| Crystal | Symmetry | System | lab value | Functional | Remark | Result |
|---|---|---|---|---|---|---|
| PdNi | Pm-3m | - | - | DFT (PBEsol) | without LO-TO splitting | highest Γ-point phonon frequency 226 cm^-1 |
| orthorhombic PbSn3S4 | Cmmm, orthorhombic | - | - | DFT (PBEsol) | - | Voigt–Reuss–Hill shear modulus 33.35 GPa; Young's modulus (Voigt–Reuss–Hill average) 84.60 GPa; Poisson's ratio (Voigt–Reuss–Hill average) 0.268; longitudinal sound speed in the polycrystalline material 4.209 km s⁻¹; transverse elastic wave velocity in the polycrystal 2.368 km s⁻¹; Debye temperature (elastic) 271.4 K |
| tetragonal ZrNi2B2 | I4/mmm, tetragonal | - | - | DFT (PBEsol) | - | lowest optical phonon frequency at Γ (imaginary shown as negative) 189.8 cm^-1; basal-plane ρe-ph at 300 K 20.44 μΩ cm; phonon-induced electrical resistivity in the c direction at 300 K 8.695 μΩ cm; λep 0.331; electron mean free path at 300 K 8.026 nm |
| monoclinic Al2Te3 | Cc, monoclinic | at a pressure of 1 GPa | - | DFT (r2SCAN) | - | ε(0) 9.6 |
| tetragonal Na2CsNbO4 | I-42m, tetragonal | biaxial ε∥ = -3%, (001) plane | - | hybrid DFT (HSE06) | - | lowest optical phonon frequency at Γ (imaginary shown as negative) 83.02 cm^-1 |
| tetragonal Mg3Rh2Cu | P4/mmm, tetragonal | - | - | DFT-LDA | - | D(E) averaged from about 0.2 eV below to about 0.2 eV above EF 0.334 states/eV per atom |
| BaCaAuAg | F-43m | - | - | hybrid DFT (HSE06) | - | D(E) averaged from about 0.2 eV below to about 0.2 eV above EF 0.627 states/eV per atom; average Fermi velocity 5.670 10⁵ m/s; Voigt–Reuss–Hill shear modulus 8.85 GPa; Young's modulus (Voigt–Reuss–Hill average) 24.25 GPa; elastic stiffness constant C11 51.01 GPa; elastic stiffness constant C12 21.00 GPa |
| triclinic Cs3CuF6 | P-1, triclinic | at a pressure of 4 GPa | - | DFT (r2SCAN) | - | V/N 18.7 Å3/atom |
| tetragonal Ir2InAl | P4/mmm, tetragonal | - | - | WC | - | theoretical electronic band gap 0.00 eV |
| tetragonal ZnHfN2 | I-42d, tetragonal | - | - | MVS | doubtful | reciprocal of the direction-averaged inverse hole effective mass 1.130 m_0 |
| FeB-type HfSi | Pnma | - | - | DFT-LDA | - | D(E) averaged from about 0.2 eV below to about 0.2 eV above EF 0.232 states/eV per atom |
| orthorhombic TiGaSi | Cmcm, orthorhombic | +1.6% axial strain in the [010] direction | - | rVV10 | - | D(E) averaged from about 0.2 eV below to about 0.2 eV above EF 0.534 states/eV per atom |
| tetragonal BaO2 | I4/mmm, tetragonal | [001], [110] shear strain component = +1.2% | unstrained BaO2 (I4/mmm): refractive index 1.85 (at 589 nm, greatest principal value) | DFT (r2SCAN) | - | lowest optical phonon frequency at Γ (imaginary shown as negative) 168.7 cm^-1; average high-frequency dielectric constant 3.357; n_avg (long-wavelength limit, mean over directions) 1.832 |
| tetragonal Al5PSb4 | I-4, tetragonal | biaxial ε∥ = -1.2%, (001) plane | - | DFT (r2SCAN) | - | out-of-plane strain ε⊥ for the (001) orientation 1.126 % |
| orthorhombic K2CaH3F | Immm, orthorhombic | biaxial ε∥ = -0.5%, (001) plane | - | PBEsol+D4 | - | V/N 18.5 Å3/atom |
| B2 PdCu | - | at a pressure of 16 GPa | - | DFT (PBEsol) | - | D(E) averaged from about 0.2 eV below to about 0.2 eV above EF 0.935 states/eV per atom; average Fermi velocity 3.267 10⁵ m/s |
| tetragonal AsTaO4 | I4_1/a, tetragonal | - | - | DFT (r2SCAN) | - | ΔHf -1.98 eV atom⁻¹ |
| MgIr2 | Fd-3m | - | - | DFT (r2SCAN) | - | a-axis lattice constant 7.317 Å; crystallographic density Dx 13.86 g/cm³; average nearest-neighbor distance 2.736 Å |
| half-Heusler MnCoTe | - | +1.5% axial strain in the [111] direction | - | rMS-RPBEl | - | V/N 16.6 Å3/atom |
| Ta2Co | I4/mcm | +1% biaxial strain in the (110) plane | - | optB88-vdW | doubtful: the average over energy may be far from the value at the Fermi level itself, and can even change the other way | D(E) averaged from about 0.2 eV below to about 0.2 eV above EF 0.859 states/eV per atom |
| cubic CsRbV2P4 | F-43m, cubic | - | - | DFT (PBEsol) | without LO-TO splitting | highest Γ-point phonon frequency 522 cm^-1 |
| tetragonal Mg2YAu2 | I4/mmm, tetragonal | - | - | hybrid DFT (HSE06) | - | lowest optical phonon frequency at Γ (imaginary shown as negative) 67.25 cm^-1 |
| hexagonal TaN | P-62m, hexagonal | - | - | PET-MAD-S 1.6 (machine-learned potential) | - | lowest optical phonon frequency at Γ (imaginary shown as negative) 162.8 cm^-1 |
| WMoPt4 | P4/mmm | - | - | hybrid DFT (HSE06) | without LO-TO splitting | highest Γ-point phonon frequency 242 cm^-1 |